DFT results

r2SCAN run on (010) HgZnS2 surface (Pna21), film thickness 11.9 Å finished: electron affinity = 4.4 eV